Calculated properties

Task: estimate the transition-state theory on r²SCAN+rVV10 result for the reaction PH2* + H* → PH* + H2(g) (elimination from an adsorbed fragment; the group's H leaves with the other site's H, and its P atom bonds to that site) at two neighbouring atoms of a step's edge (Si-PH2 and Si-H) on otherwise H-terminated Si(001)-(2×1) with nonrebonded SB steps (4.73 nm² supercell) (remark: not checked against measurements).
Answer: lg(k/s⁻¹) at 400 °C -3.0, lg(k/s⁻¹) at 600 °C 0.9, lg(k/s⁻¹) at 800 °C 3.4 and lg(k/s⁻¹) at 1000 °C 5.0

Task: estimate the transition-state theory on HSE06-D3(BJ)//r²SCAN+rVV10 with a CCSD(T) cluster correction result for the reaction AsH3(g) → AsH2* + H* (dissociative adsorption) at two bonded surface atoms (bare Ge and bare Ge) on otherwise H-passivated Si(110) surface (1.25 nm² supercell) (remark: r2SCAN+rVV10 missed its lab check on barriers).
Answer: log10(k/s⁻¹) from the adsorbed state at 800 °C 9.3 and log10(k/s⁻¹) from the adsorbed state at 1000 °C 9.8

Q: What does transition-state theory on rev-vdW-DF2//r²SCAN+rVV10 give for the reaction O-SiMe2(NMe2)* + N2H4 → O-SiMe2(NHNH2)* + HNMe2 (co-reactant's ligand exchange; following O-H* + SiMe2(NMe2)2 → O-SiMe2(NMe2)* + HNMe2; the grafted Si is bonded to one O of the surface) on α-cristobalite SiO2(101) with 4.9 single silanols per nm² (1.63 nm² cell) (remark: r2SCAN+rVV10 missed its lab check on barriers; a higher saddle may lie on the way)?
A: The log10(k/s⁻¹) from the adsorbed state at 100 °C is -4.3, the log10(k/s⁻¹) from the adsorbed state at 200 °C is -0.8, the log10(k/s⁻¹) from the adsorbed state at 300 °C is 1.4 and the log10(k/s⁻¹) from the adsorbed state at 400 °C is 3.0.